DFT results

We ran the study of adsorption in HSE06 (starting from r2SCAN's structures) on Sc3SiTe2 (131) in C2/m, monoclinic and found that its adsorption energy E_ads of H at the HSE06 level is 0.05 eV.
When the (201) face of hafnium nitride (Hf4N5) in C2/m, monoclinic is calculated with the study of adsorption in HSE06 (starting from r2SCAN's structures), the adsorption energy E_ads of H at the HSE06 level is -0.364 eV.
When the (100) surface of rock-salt ZrC in Fm-3m is calculated with the study of adsorption in HSE06 (starting from r2SCAN's structures), the adsorption energy E_ads of H at the HSE06 level is -0.75 eV, the adsorption energy E_ads of Cl at the HSE06 level is -0.39 eV and the hydrogen adsorption energy minus chlorine adsorption energy with the HSE06 hybrid functional is -0.36 eV.
We ran the study of adsorption in HSE06 (starting from r2SCAN+rVV10's structures) on the (20-1) face of tantalum niobium telluride (Ta2NbTe6) in C2/m, monoclinic and found that its adsorption energy E_ads of H at the HSE06 level is 0.32 eV.
We ran the study of adsorption in HSE06 (starting from r2SCAN's structures) on intermetallic Zr2PtAl3 (10-10) in P6_3/mmc, hexagonal and found that its adsorption energy E_ads of H at the HSE06 level is -1.00 eV, its adsorption energy E_ads of S at the HSE06 level is -3.16 eV and its hydrogen adsorption energy minus sulfur adsorption energy with the HSE06 hybrid functional is 2.16 eV.
We ran the study of adsorption in HSE06 (starting from r2SCAN's structures) on intermetallic Ti2VMo2 (11-20) in R-3m, rhombohedral and found that its adsorption energy E_ads of H at the HSE06 level is -1.17 eV, its adsorption energy E_ads of N at the HSE06 level is -2.43 eV and its hydrogen adsorption energy minus nitrogen adsorption energy with the HSE06 hybrid functional is 1.26 eV.
We ran the study of adsorption in HSE06 (starting from r2SCAN's structures) on the (001) surface of scheelite-type CaMoO4 in I41/a and found that its adsorption energy E_ads of H at the HSE06 level is 0.45 eV.
We ran the study of adsorption in HSE06 (starting from r2SCAN's structures) on intermetallic Hf2MoHg (001) in P4/mmm, tetragonal and found that its adsorption energy E_ads of H at the HSE06 level is -0.888 eV.
We ran the study of adsorption in HSE06 (starting from r2SCAN+rVV10's structures) on 1T-zirconium diselenide (0001) (remark: at this coverage) and found that its adsorption energy E_ads of H at the HSE06 level is 1.17 eV.
We ran the study of adsorption in HSE06 (starting from r2SCAN's structures) on intermetallic Zr4CoCu (100) in P4/mcc, tetragonal and found that its adsorption energy E_ads of H at the HSE06 level is -1.10 eV, its OH adsorption energy (HSE06) is -2.142 eV and its atomic hydrogen adsorption energy minus OH adsorption energy with the HSE06 hybrid functional is 1.04 eV.
When the (01-18) face of hafnium titanium nitride (Hf3TiN4) in R-3m, rhombohedral is calculated with the study of adsorption in HSE06 (starting from r2SCAN's structures), the adsorption energy E_ads of H at the HSE06 level is -0.713 eV.
When the (110) surface of Ta2WOs in Fm-3m is calculated with the study of adsorption in HSE06 (starting from r2SCAN's structures), the adsorption energy E_ads of H at the HSE06 level is -1.131 eV.
We ran the study of adsorption in HSE06 (starting from r2SCAN's structures) on intermetallic HfRhGa (11-21) in P-62m, hexagonal (remark: on one of two sides that nearly tie) and found that its adsorption energy E_ads of H at the HSE06 level is -0.711 eV.
When the (001) surface of monoclinic AlNbO4 in C2/m is calculated with the study of adsorption in HSE06 (starting from r2SCAN's structures), the adsorption energy E_ads of H at the HSE06 level is 0.44 eV.
We ran the study of adsorption in HSE06 (starting from r2SCAN's structures) on intermetallic PtAg6 (11-20) in R-3m, rhombohedral and found that its adsorption energy E_ads of H at the HSE06 level is -0.424 eV, its CO adsorption energy (HSE06) is -1.58 eV and its atomic hydrogen adsorption energy minus CO adsorption energy with the HSE06 hybrid functional is 1.15 eV.
When the (31-1) surface of Zr4Tl2S in C2/m is calculated with the study of adsorption in HSE06 (starting from r2SCAN's structures), the adsorption energy E_ads of H at the HSE06 level is -1.21 eV.
When the (110) surface of Nb5Sb4 in I4/m is calculated with the study of adsorption in HSE06 (starting from r2SCAN's structures), the adsorption energy E_ads of H at the HSE06 level is 0.07 eV, the adsorption energy E_ads of S at the HSE06 level is -0.88 eV and the hydrogen adsorption energy minus sulfur adsorption energy with the HSE06 hybrid functional is 0.95 eV.
When NaRb2SbSe4 (110) in I-42m, tetragonal is calculated with the study of adsorption in HSE06 (starting from r2SCAN+rVV10's structures), the adsorption energy E_ads of H at the HSE06 level is 0.72 eV.
When the (100) face of samarium tungsten carbide (Sm2W2C3) in C2/m, monoclinic is calculated with the study of adsorption in HSE06 (starting from r2SCAN's structures), the adsorption energy E_ads of H at the HSE06 level is -1.35 eV.
When the (110) surface of Heusler Ni2ZrIn in Fm-3m is calculated with the study of adsorption in HSE06 (starting from r2SCAN's structures), the adsorption energy E_ads of H at the HSE06 level is -1.006 eV, the CO adsorption energy (HSE06) is -2.27 eV and the atomic hydrogen adsorption energy minus CO adsorption energy with the HSE06 hybrid functional is 1.27 eV.
When the (100) surface of LaCu4 in I-4m2 is calculated with the study of adsorption in HSE06 (starting from r2SCAN's structures), the adsorption energy E_ads of H at the HSE06 level is -0.904 eV.
When the (131) face of titanium niobium carbide (TiNb2C3) in C2/m, monoclinic is calculated with the study of adsorption in HSE06 (starting from r2SCAN's structures), the adsorption energy E_ads of H at the HSE06 level is 0.043 eV.
We ran the study of adsorption in HSE06 (starting from r2SCAN's structures) on intermetallic Rh2HfGa (112) in I4/mmm, tetragonal and found that its adsorption energy E_ads of H at the HSE06 level is -0.64 eV, its adsorption energy E_ads of S at the HSE06 level is -1.724 eV and its hydrogen adsorption energy minus sulfur adsorption energy with the HSE06 hybrid functional is 1.09 eV.
We ran the study of adsorption in HSE06 (starting from r2SCAN's structures) on the (10-10) face of hafnium rhenium silicide (HfReSi) in P-62m, hexagonal and found that its adsorption energy E_ads of H at the HSE06 level is -1.277 eV.
We ran the study of adsorption in HSE06 (starting from r2SCAN's structures) on α-niobium subcarbide (211) in Pnma, orthorhombic and found that its adsorption energy E_ads of H at the HSE06 level is -1.486 eV.
When the (001) face of zirconium molybdenum nitride (ZrMoN) in P4/nmm, tetragonal is calculated with the study of adsorption in HSE06 (starting from r2SCAN's structures), the adsorption energy E_ads of H at the HSE06 level is 0.43 eV.
We ran the study of adsorption in HSE06 (starting from r2SCAN's structures) on the (110) face of potassium aluminum telluride (KAlTe2) in I4/mcm, tetragonal (remark: at this coverage) and found that its adsorption energy E_ads of H at the HSE06 level is 1.51 eV.
When intermetallic PtCu6 (10-17) in R-3m, rhombohedral is calculated with the study of adsorption in HSE06 (starting from r2SCAN's structures), the adsorption energy E_ads of H at the HSE06 level is -0.446 eV, the CO adsorption energy (HSE06) is -1.66 eV and the atomic hydrogen adsorption energy minus CO adsorption energy with the HSE06 hybrid functional is 1.21 eV.
We ran the study of adsorption in HSE06 (starting from r2SCAN+rVV10's structures) on Zr3Te2S4 (0001) in P-3m1, trigonal (slab: large) and found that its adsorption energy E_ads of H at the HSE06 level is 0.98 eV.
We ran the study of adsorption in HSE06 (starting from r2SCAN's structures) on Ti3CO (110) in C2/c, monoclinic and found that its adsorption energy E_ads of H at the HSE06 level is -1.49 eV.
When the (100) face of magnesium zinc telluride (MgZn3Te4) in P-43m, cubic is calculated with the study of adsorption in HSE06 (starting from r2SCAN+rVV10's structures) (remark: at this coverage), the adsorption energy E_ads of H at the HSE06 level is 1.72 eV.
When the (110) face of barium bismuth scandium oxide (Ba2BiScO6) in Fm-3m, cubic is calculated with the study of adsorption in HSE06 (starting from r2SCAN's structures), the adsorption energy E_ads of H at the HSE06 level is -2.40 eV.